Computed values

reactant complex of the gas-phase abstraction Ru(C6H6)(chd) + CH3 → Ru(cyclo[CH2CHCHCHCHCH])(C6H6) + CH4, doublet; chd: 1,3-cyclohexadiene by ωB97X-D3(BJ) -> relative entropy at 298 K and 1 bar (vs. separated reactants) -106.8 J/(mol K), Σq_Hirshfeld (atoms of reactant 1) -0.01 e, total spin population on the atoms of the first reactant 0.02
product complex of the gas-phase silylation Ni(acac)2 + SiH4 → Ni(SiH3)(acac) + Hacac, triplet; Hacac: acetylacetone (enol), acac: acetylacetonate by ωB97X-D3(BJ) (remark: a ground state's spin is unsure) -> relative entropy at 298 K and 1 bar (vs. separated reactants) -120.7 J/(mol K)
reactant-side complex (gas-phase protolysis, SiCl₄ + N₂H₄ → SiCl₃NHNH₂ + HCl), total electron spin 0 by ωB97X-D3(BJ) -> relative entropy at 298 K and 1 bar (vs. separated reactants) -158.8 J/(mol K), Σq_Hirshfeld (atoms of reactant 1) -0.27 e
an intermediate of the gas-phase ligand exchange Mo(CH2CHCH2)Cp(CO)2 + Al(CH3)3 → Mo(CH2CHCH2)(CH3)(CO)2 + Al(CH3)2Cp, singlet, with both the old and the new bonds by ωB97X-D3(BJ) -> relative entropy at 298 K and 1 bar (vs. separated reactants) -207.8 J/(mol K), r(Mo–Al) for the extra bond linking the two reactants 2.68 angstrom, Mayer bond order of the additional Mo–Al bond between the two reactants 0.24, r(Mo–C) for the extra bond linking the two reactants 2.56 angstrom, Mayer bond order of the additional Mo–C bond between the two reactants 0.32, Σq_Hirshfeld (atoms of reactant 1) 0.08 e